When CuIn2AsTe2 [I-4m2] is calculated with r2SCAN meta-GGA, the mass density is 5.81 g/cm^3, the decomposition energy ΔE$_d$ (compound minus competing phases) is 2 meV/atom and the E$_{coh}$ per atom is 3.05 eV per atom.
When HfLa$_6$O$_{12}$(31$\bar{4}$2) surface [No. 148] is calculated with r2SCAN meta-GGA, the WF is 4.45 eV.
We ran r²SCAN+rVV10 on 2H-WSe$_2$ [No. 194] and found that its net magnetic moment μ is 0.00 μB/atom.
We ran r2SCAN meta-GGA on ZnIrSc$_2$ [No. 225] and found that its calculated E$_{gap}$ is 0.00 eV.
We ran r²SCANh on cubic Nd$_2$O$_3$ and found that its ε$_∞$ is 3.79, its lowest optical phonon frequency at Γ is 79 cm⁻¹ and its highest phonon frequency at Γ with the non-analytical term correction is 576 cm⁻¹.
In the lab, In0.5Ga0.5As (alloy, F-43m) shows a thermal conductivity of 0.05 W/(cm K) (polycrystal, lattice part, minimum of the alloy series). When CuAu-I ordered InGaAs2 [P-4m2] (temperature: 300) is calculated with HSE06 hybrid DFT, the highest principal lattice thermal conductivity at 300 K from the Peierls–Boltzmann equation with the HSE06 hybrid functional is 23.00 W m⁻¹ K⁻¹, the κ$_L$,avg (300 K, isotopically pure, BTE, HSE06) is 22.02 W m⁻¹ K⁻¹, the τ$_{4ph}$⁻¹/τ$_{tot}$⁻¹ for heat-carrying phonons at T = 300 K (HSE06, Boltzmann equation) is 11.1 %, the phonon mean free path at 50% cumulative lattice thermal conductivity at 300 K (BTE, HSE06) is 230.0 nm, the lattice thermal conductivity κ$_a$ at 300 K (Boltzmann transport, HSE06 hybrid functional) is 23.00 W m⁻¹ K⁻¹ and the lattice thermal conductivity along the b axis at 300 K from the Boltzmann transport equation with HSE06 is 23.00 W m⁻¹ K⁻¹.
We ran r2SCAN meta-GGA on In$_3$La [No. 221] (non-spin-polarized) and found that its average volume per atom is 27.1 Å^3/atom.
When 1T'-TaTe$_2$ is calculated with r²SCAN+rVV10, harmonic, the minimum r2SCAN phonon frequency at cell-doubling zone-boundary points (negative if imaginary) is 19 cm⁻¹, the maximum Γ-point phonon frequency ω$_{max}$ (r²SCAN, no non-analytic term correction) is 229 cm⁻¹, the r2SCAN frequency of the lowest optical mode at Γ (negative values denote imaginary frequencies) is 52 cm⁻¹, the r²SCAN maximum phonon frequency ω$_{max}$ is 234 cm⁻¹ and the largest imaginary phonon frequency from dispersion-corrected r2SCAN (given as negative, 0 if none) is -24 cm⁻¹.
When ErHo$_6$S$_8$ [No. 225] is calculated with r2SCAN meta-GGA (remark: 4f moments left out), the net magnetic moment μ is 0.00 μB/atom.
When AlZnAsS [No. 160] is calculated with r2SCAN meta-GGA, the mass density is 3.90 g/cm^3, the decomposition energy ΔE$_d$ (compound minus competing phases) is 2 meV/atom and the E$_{coh}$ per atom is 3.52 eV per atom.
We ran HSE06+D3 on InSbTe$_3$ [No. 160] (temperature: 300) (remark: without scattering by electrons) and found that its highest principal lattice thermal conductivity at 300 K from the Peierls–Boltzmann equation with the HSE06 hybrid functional is 1.34 W m⁻¹ K⁻¹, its κ$_L$,avg (300 K, isotopically pure, BTE, HSE06) is 1.07 W m⁻¹ K⁻¹, its lattice thermal conductivity κ$_a$ at 300 K (Boltzmann transport, HSE06 hybrid functional) is 1.34 W m⁻¹ K⁻¹, its lattice thermal conductivity along the b axis at 300 K from the Boltzmann transport equation with HSE06 is 1.34 W m⁻¹ K⁻¹ and its lattice thermal cond. κ$_{latt}$ ∥ c (T = 300 K, HSE06, Boltzmann eq.) is 0.53 W m⁻¹ K⁻¹.
When AgGdTe$_2$ [No. 113] (temperature: 300) is calculated with Boltzmann equation in the hybrid HSE06 (remark: without scattering by spins), the average lattice thermal conductivity at 300 K from the Boltzmann transport equation (HSE06) is 1.02 W m⁻¹ K⁻¹, the LTC in the most thermally resistive direction at 300 K from the phonon Boltzmann equation at the HSE06 level is 1.01 W m⁻¹ K⁻¹ and the ratio of κ$_L$ along the most conductive direction to that along the least conductive at 300 K (Boltzmann transport, HSE06) is 1.01.
When BeHg$_3$Te$_4$ [No. 215] is calculated with r2SCAN meta-GGA, the r2SCAN electronic dielectric constant is 11.56.
When BeHgSe$_2$ [No. 122] is calculated with r2SCAN meta-GGA, the shear modulus G is 29 GPa and the E is 76 GPa.
We ran r2SCAN meta-GGA on SnMgCa [No. 62] and found that its calculated E$_{gap}$ is 0.00 eV.
When a (010) slab of forsterite (Mg$_2$SiO$_4$) [No. 62] is calculated with r2SCAN meta-GGA, the surface formation energy is 1.20 J/m².